Simulation summary

| Formula | Space group | System | Functional | Result |
|---|---|---|---|---|
| Lu$_{2}$Zr$_{2}$O$_{7}$ | C2/m | (010) surface plane, slab thickness = 9.2 Å | r²SCAN+D3(BJ)-ATM | calculated min. direct gap 4.037 eV |
| Sr2Ca6Ir | Fm-3m | - | PET-MAD-S 1.6 (machine-learned potential) | lowest ω$_{opt}$(Γ) (< 0 if imaginary) 52.26 cm-1 |